Task: estimate the transition-state theory on r2SCAN+rVV10 result for SiH2I2 adsorbed on a full inhibitor layer of (dimethylamino)trimethylsilane (bound by SiMe3(NMe2) → SiC5H14N* + ½ H2; 2.0 per nm²) on clean tungsten (110) surface (1.48 nm² cell, gas at 10 Pa) (remark: not checked against measurements; with estimated vibrations).
Answer: log10 θ_eq of the intact molecule at 400 °C, neglecting reactions -10.7